Computed values

formula  symmetry  case  method  remark  result  measured
Al2InGa2P3As2  Cm  -  DFT-PBE  -  ΔE_mix vs. Cm In3Ga2P3As2 and Cm Al3Ga2P3As2 5.880 meV per atom  -
(11-20)-oriented Ga2NAs surface  R3m  d_slab = 3.6 Å  DFT-PBEsol  -  conduction band minimum below the vacuum level 3.45 eV  -
InAu2BiSb2  R3m  -  DFT-PBE  -  volume per atom 27.3 A^3/atom  -
FeB-type titanium monosilicide  -  -  rev-vdW-DF2  doubtful: it includes the strain energy of another functional's geometry  formation enthalpy -0.74 eV atom⁻¹  formation enthalpy -0.85 eV/atom (298 K)
TiVCo4Sn2  P4/mmm  -  WC  doubtful: it includes the strain energy of another functional's geometry  ΔE_mix vs. Fm-3m VCo2Sn and Fm-3m TiCo2Sn 0.175 meV per atom  -
ScInN2  P3m1  -  DFT-PBE  -  calculated bandgap 0.83 eV  -
(11-20)-oriented PtAu surface  P-6m2  d_slab = 9.7 Å  WC  doubtful: it includes the strain energy of another functional's geometry  surface energy per unit area 1.62 J/m^2  -
pyrite-type palladium disulfide  -  -  DFT-r2SCAN  -  formation enthalpy -0.29 eV atom⁻¹  PdS2 (Pbca): formation enthalpy -81.2 kJ/mol, or -0.281 eV/atom (298 K)
2H-gallium monosulfide  -  2D sheet, 4 ML  PET-OMAD-S+D3(BJ) (machine-learned potential)  -  cleavage energy Ecl 0.46 J/m^2  -
Fe6AsP2  P-6  -  DFT-r2SCAN  -  magnetic moment per atom 1.11 μB per atom  -
Zr2TaNb5N5  Pmm2  Sb_Nb center (site 4 of 5), 1-in-10 replacement  DFT-r2SCAN  -  D(E) averaged from about 0.4 eV below to about 0.4 eV above EF 0.460 states/eV per atom  -
Heusler FeCo2Ge  Fm-3m  Co_Ge⁰ center, periodic cell with 32 atoms  SCAN  -  D(E) averaged from about 0.4 eV below to about 0.4 eV above EF 0.268 states/eV per atom; degree of spin polarisation around EF 20.38 %; M_tot per cell 49 μ_B; largest single-site spin moment (m_max) 3.051 μ_B  -
1T-niobium disulphide  -  -  PBE+D3(BJ)  -  formation enthalpy -1.15 eV atom⁻¹  NbS2 (phase not stated): formation enthalpy -356 kJ/mol (298.15 K)
TaWMo2S8  Pmm2  -  r2SCAN+SOC  -  D(E) averaged from about 0.4 eV below to about 0.4 eV above EF 0.247 states/eV per atom  -
CaAg  Cmcm  V_Ca⁰ center, 24-atom host supercell, Ag-rich regime  PET-MAD-S 1.6 (machine-learned potential)  -  formation enthalpy 1.33 eV  -
Ti5CN4  C2/m  neutral N vacancy (site 1 of 2), 30-atom cell  rev-vdW-DF2  -  D(E) averaged from about 0.4 eV below to about 0.4 eV above EF 0.374 states/eV per atom  -
Sc2O3  P-3m1  (0001) surface, 11.1 Å film  PW91  -  conduction band minimum below the vacuum level 3.14 eV  -
Cd4SnSiO8  F-43m  -  DFT-PBEsol  -  Voigt–Reuss–Hill shear modulus 38.97 GPa; Hill Young's modulus EH 107.5 GPa; Γ-point frequency of the computational cell's topmost phonon branch 742.4 cm^-1; ΔE_mix vs. Fd-3m Cd2SnO4 and Fd-3m Cd2SiO4 15.88 meV per atom; νH 0.380; longitudinal sound velocity vl (polycrystalline) 5.488 km/s  -
(100)-oriented TaAsP surface  C2/m  d_slab = 8.0 Å  DFT-PBE  -  calculated bandgap 0.00 eV  -
(110)-oriented face-centered cubic cobalt metal surface  -  d_slab = 10.0 Å  DFT-PBE  -  workfunction 4.37 eV  Co (fcc, Fm-3m): work function 5 eV
HfSSe  C2/m  2D sheet, 2 ML  r2SCAN+D3(BJ)  -  directional harmonic mean hole mass ⟨1/mh*⟩⁻¹ 0.208 m_0  -
GeCrTe3  -  2D sheet  SCAN  -  magnetic moment per atom 0.60 μB per atom  -
Mg3ZnSn2O8  R-3m  -  DFT-PBE  -  polycrystalline shear wave velocity 3.474 km/s; θD from elastic constants 509.0 K  -
(010)-oriented Al5P2As2Sb surface  Imm2  d_slab = 8.1 Å  LAK  -  conduction band minimum below the vacuum level 4.00 eV  -